Simulation summary

crystal  case  method  cell volume per cation [Å3]  average in-plane stress (positive = tensile, negative = compressive) [GPa]
polar orthorhombic (Pca21) Hf0.5Zr0.5O2 with Ga on 6.25% of the cation sites and compensating vacancies on 1.56% of the O sites  clamped to the polar phase's (001) plane at 0% biaxial strain, in its own lowest orientation, one quasi-random Hf15Zr15Ga2O63 cell  r²SCAN+rVV10  33.34  0.0